Simulation summary

Within RPBE//rev-vdW-DF2, the reaction Rh(hfac)(CO)2(g) + 5/4 HCHO(g) → Rh(s) + 2 CF3CHO(g) + 1/2 C2H2(g) + 13/4 CO(g) + 1/4 H2(g) (hfac: hexafluoroacetylacetonate) (remark: this method missed its lab check, putting depositions too far uphill) is found to have an electronic reaction energy of 3.24 eV, a reaction free energy with each gas at 1 bar (200 °C) of 0.00 eV, a reaction free energy with each gas at 1 bar (300 °C) of -0.61 eV and a reaction free energy with each gas at 1 bar (400 °C) of -1.21 eV.
ruthenium at the coincidence interface joining Ir(111) to bcc Ta(110) (lowest-energy site, 1 solute per 0.77 nm², 6:5 coincidence of surface cells, 19.5° rotation, Ta strained 0.8% and -1.3%) was studied in r²SCAN (remark: an idealized interface, with no sites tried inside the Ta), where its shortest Ru-Ir distance from the solute equals 2.67 Å, its Bader charge of the Ru solute equals 0.37 e and its Voronoi volume of the Ru solute equals 14.1 Å³.
Within RPBE, Sn_2 on clean RuAl(110) (lowest-energy structure found, unreacted with the surface) (remark: the same calculation in r2SCAN+rVV10 missed its lab check) is found to have a binding energy per atom against isolated adatoms (positive if bound) of -0.06 eV, an energy to detach one atom as an isolated adatom of -0.11 eV and a binding energy per atom against free atoms (positive if bound) of 3.76 eV.
wurtzite-phase Al0.67Sc0.33N in which phosphorus occupies 2.08% of the anion positions (fully relaxed, one Al32Sc16PN47 SQS, uniform switching through the layered hexagonal (P6_3/mmc) structure) was studied in DFT-LDA (remark: not checked against measurements), where its switching barrier equals 75.5 meV per formula unit, its energy of the reversed state relative to the start, with the dopants left in place equals 11.2 meV per formula unit and its spontaneous polarization (half the charge switched along c) equals 105.4 μC/cm².
An O atom (bonded to 2 In and 2 Ga; 3.51 Å from the defect) at interstitial H (charge -1; as a hydroxyl; nearest metals Ga at 2.5 Å, Ga at 2.6 Å, In at 2.9 Å, In at 3.1 Å and Ga at 3.3 Å) in amorphous In-Ga oxide (In:Ga = 1:2) was studied in LAK on r2SCAN geometries (remark: such values missed their lab check; a learned potential made the glass; it may ionize in a larger cell; metals trap two of the electrons, and in HSE06 such forms are almost never as stable as charge +1), where its quadrupole coupling C_Q of ¹⁷O equals -1.94 MHz.
Within r2SCAN+rVV10, an adatom of Cr on free-standing monolayer InSe (remark: such values missed their lab check) is found to have a transition level above valence band (0/-1) of 2.28 eV, a transition level below conduction band (0/-1) of -0.21 eV and a transition level relative to the vacuum level (0/-1) of -3.99 eV.
Ta(NMe2)5 adsorbed on fluorinated wurtzite ZnO(10-10), with 11.9 F per nm² (undissociated, 0.50 molecules/nm²) was studied in r2SCAN+rVV10 (remark: the gap nearly closes, so it's sensitive to the cell and method; the surface is metastable, as it has a lower form; a bond of the surface opens), where its shortest bond from adsorbate Ta to surface F equals 2.29 Å, its shortest bond from adsorbate N to surface Zn equals 1.95 Å, its largest change in Ta-N bond length on adsorption equals 0.290 Å, its largest change in C-N bond length on adsorption equals 0.035 Å and its largest change in C-H bond length on adsorption equals -0.016 Å.
The etch step *GaF + HF(g) → *GaF-F + H (on 1 O), where F is shared with Ga (HF splitting its H-F bond; once the site has reacted with 1 HF) on clean (010) face of beta-Ga2O3 (in-plane cell area of 1.37 nm²) was studied in r2SCAN+rVV10 (remark: the molecule first splits at other atoms; the saddle covers only a later part of the step; the surface is metastable, as it has a lower form; charges from the smooth valence density), where its Bader charge of the reacting Ga atom at the transition state equals 1.98 e, its Bader charge of the reacting O atom at the transition state equals -1.31 e, its Bader charge of the reacting F atom at the transition state equals -0.75 e and its Bader charge of the reacting H atom at the transition state equals 0.69 e.
A substitutional vanadium impurity in silicon-I (-1 charge state with 2 unpaired e⁻) was studied in HSE06 (partly with r2SCAN force constants) + T-matrix (remark: not checked against measurements; leaves out scattering by the defect's spin or reorientation; from a small supercell, whose images affect the defect strongly), where its lowest resonant phonon-scattering frequency (sharp or broad, from the scattering phase shifts) equals 3.0 THz.
The band of the symmetric N-H stretch of NH2 bonded to Hf (3 modes per cell) at the reacting site after the step N-HfCl(NH2)2* + NH3 → N-Hf(NH2)3* + HCl (earlier: HfCl4 binds at N-H and loses Cl as HCl, then NH3 replaces the grafted group's Cl with NH2, releasing HCl (twice)) on β-Si3N4(0001) with 6.0 NH2 and 6.0 NH per nm² (1.5 nm² cell) was studied in r2SCAN+rVV10 (remark: such values missed their lab check in r2SCAN+rVV10; the product may have lower forms), where its harmonic wavenumber (intensity-weighted mean) equals 3475 cm-1, its anharmonic wavenumber (Morse estimate) equals 3316 cm-1 and its harmonic wavenumber with D in place of H equals 2513 cm-1.
a single Sn adatom at a close-packed step of fcc Co(100) was studied in transition-state theory on r2SCAN+rVV10 with RPBE's prefactor (remark: this method missed its lab check on barriers), where its rate per path of hopping on the terrace (25 °C) equals 88000 s⁻¹, its rate per path of hopping on the terrace (100 °C) equals 2.6e+06 s⁻¹, its rate per path of hopping on the terrace (250 °C) equals 1.3e+08 s⁻¹ and its rate per path of hopping on the terrace (400 °C) equals 1.1e+09 s⁻¹.
Within HSE, a Ga vacancy near the interface of SiO2 on GaN(1-100) (1.5 Å into the GaN from interface 2, at a site bonded to 4 N) (remark: one site in one model; this method missed its lab check) is found to have a vertical level above valence band of GaN (charge -1 to -2) of 2.62 eV, a relaxation energy after the vertical transition (charge -1 to -2) of 0.88 eV, a vertical level above valence band of GaN (charge -2 to -1) of 1.20 eV, a relaxation energy after the vertical transition (charge -2 to -1) of 0.55 eV and a mass-weighted displacement ΔQ between the charge states (-1/-2) of 1.9 amu^½ Å.
Within r2SCAN ΔSCF on r2SCAN+rVV10 geometries, a Br atom (in BrSi; bonded to Si) of reacted SiBr4 (split into BrSi (on Mo) and 3 × Br (on Mo)) on clean (110) surface of molybdenum (surface concentration Γ = 0.89 nm⁻²) (remark: its lab check passed, but had no case like this; other products may be lower; a charge-transfer final state, so the main line may lie higher) is found to have a core-level Br 3d5/2 binding energy (from the Fermi level, calibrated to one measured line) of 68.98 eV.
the cleavage of the Ta–O bond by HCl in water for the TaO(OH)2-OTaO(OH)2 cluster model of Ta2O5 (with 3 extra waters treated explicitly, 1 mol L⁻¹ preassembled etchant, metal first coordinates the incoming group) was studied in ωB97M-V/C-PCM//B3LYP-D4 (remark: this method missed its lab check; the change with temperature is unreliable; rough, as its top isn't a saddle; the metal has fewer neighbors than in many solids, so may react far more easily than its film; the metal may hold too few waters; ωB97M-V's barriers on metals are below measured ones; forms with a further bridge, which can be much lower, were left out), where its log10 of the Eyring rate per bond in s⁻¹ (80 °C, 1 mol/L of preassociated etchant) equals -1.4.
An O atom (neighbours Zn at 1.94 Å (which has 4 O), Zn at 2.04 Å (4 O), In at 2.17 Å (6 O), In at 2.45 Å (4 O); 3.85 Å from the defect) at an O vacancy (charge 0; the missing O was bonded to 1 In and 2 Zn; nearest metals Zn at 1.7 Å, In at 1.8 Å, Zn at 2.3 Å, Zn at 3.4 Å and Zn at 3.5 Å) in a-InZnO (In:Zn = 1:1) was studied in r²SCAN (remark: not checked against measurements; a learned potential made the glass; the structure isn't a minimum in HSE06; with the core hole its sign may differ), where its initial-state O 1s binding-energy shift (relative to its element's mean in the defect-free film) equals -0.28 eV and its initial-state O 1s binding-energy shift (relative to the same atom without the defect) equals -0.38 eV.
the reaction Ir(EtCp)(chd)* → Ir(chd)* + (EtCp)* on Ir(111) precovered with 7.4 O per nm² (1.61 nm² cell, chd: 1,3-cyclohexadiene) was studied in rev-vdW-DF2 (remark: this method missed its lab check on clean surfaces' barriers; any barrier to entering the layer is left out; only an estimate, as no saddle converged), where its energy of the transition state relative to the gas-phase reactant equals -0.52 eV.
one additional C atom incorporated in an amorphous Ir45Ta55 matrix (single cell, most stable site, Ta neighbors at 2.09, 2.11, 2.16, 2.20, 2.27, 2.34 Å) was studied in r²SCAN (remark: a learned potential made the glass), where its Bader charge of C equals -1.91 e, its rough partial volume of C equals 6.3 Å³ and its largest displacement of a host atom (one of Ir) equals 0.55 Å.
one Cl2 molecule on free-standing graphene with a six-atom hole (one ring) (dissociated and chemisorbed) was studied in r2SCAN+rVV10 (remark: one such state, which may not be the lowest), where its distance of its centre of mass from the sheet's mid-plane equals 0.33 Å, its lateral distance of its centre of mass from the defect's centre equals 0.06 Å, its Bader charge of the molecule's atoms together equals -0.23 e, its shortest distance from the molecule's Cl to the sheet's C equals 1.71 Å, its Cl-Cl distance between the molecule's formerly bonded atoms equals 2.871 Å and its largest displacement of an atom of the sheet equals 0.53 Å.
Within PBEsol on HSE06 geometries, Ga on Al's site next to Y on Al's site in wurtzite AlN in P63mc (charge +1, spin 1/2, about C1 symmetry, nucleus: Al with 4 N at 1.85 to 1.95 Å, 1.95 Å from the atom with the most spin) (remark: the isotropic part lacks core polarization) is found to have an isotropic ²⁷Al hyperfine coupling a of -13.4 MHz and an axial ²⁷Al hyperfine coupling b (A∥ = a + 2b) of 0.57 MHz.
An ordered monolayer of the sulfonic acid C4H10O3S (R-SO3H → RSO3* + ½ H2, R = butyl) on (110) face of bare tantalum was studied in rev-vdW-DF2 (remark: not checked against measurements; a small difference, which magnifies errors), where its reaction energy per added molecule (on going from 3.72 to 4.35 per nm², negative if favourable) equals -2.6 eV and its reaction energy per added molecule (on going from 4.35 to 5.21 per nm², negative if favourable) equals -2.2 eV.
A N–vacancy defect pair (NB–VB) in h-boron nitride in P6_3/mmc (at the measured lattice, charge -2, spin 1/2, about C1 symmetry, nucleus: N with 3 N at 1.29 to 1.42 Å, part of the defect and with the most spin) was studied in r2SCAN on HSE06 geometries, where its quadrupole coupling eQVzz/h of ¹⁴N equals -6.04 MHz and its net spin on the atom (in its Voronoi cell) equals 0.380 electrons.
Within r²SCAN, an N vacancy near the interface of Al0.25Ga0.75N strained in-plane to the GaN(0001) lattice (3.5 Å into the Al0.25Ga0.75N from interface 1, the Ga face, (0001), of GaN against Al0.25Ga0.75N, total charge +2, reaction: H in the N vacancy → the vacancy + H on a nearby anion) (remark: one path at one site in one model; not checked against measurements) is found to have a forward barrier of 2.17 eV, a reverse barrier of 0.73 eV and a reaction energy (final less initial state) of 1.44 eV.
Within r²SCAN, an extra Ge atom in amorphous SiO2 with one OH group to six Si (charge +1, mean over cells' lowest sites) (remark: this method missed its lab check; the glass is a bond-switching model) is found to have a distance from Ge to its nearest atom of 2.12 Å.
Within r²SCAN, an O atom (bonded to 1 Ga and 2 Zn; to 1 Ga and 3 Zn without the defect; 2.10 Å from the defect) at interstitial H (charge +1; as a hydroxyl; nearest metals Ga at 2.4 Å, Zn at 2.6 Å, Zn at 2.9 Å, Ga at 3.2 Å and Zn at 3.2 Å) in a-GaZnO (Ga:Zn = 1:1) (remark: not checked against measurements; a learned potential made the glass; includes a lasting rearrangement of the glass; without the cell's charged background, about 0.2 eV higher per unit of positive charge; with the core hole its sign may differ) is found to have an initial-state O 1s binding-energy shift (relative to its element's mean in the defect-free film) of 0.06 eV and an initial-state O 1s binding-energy shift (relative to the same atom without the defect) of -0.26 eV.